Simulation summary

Mo(110), with half a layer of O in threefold hollows (2×1), surface Mo atom (bonded to 2 O and 10 Mo, and to C of the adsorbate; 1.0 Å below the adsorbate-free surface's top heavy atom) beside intact adsorbed tricarbonyl(1,3-cyclohexadiene)ruthenium, coverage 0.89 per nm² | r2SCAN+rVV10 (remark: at best metastable, as a reacted form is lower) | shortest bond length Mo-O: 2.07 Å | longest bond length Mo-O: 2.08 Å | shortest bond length Mo-Mo: 2.60 Å | longest bond length Mo-Mo: 3.25 Å | bond length Mo-C (to the adsorbate): 2.24 Å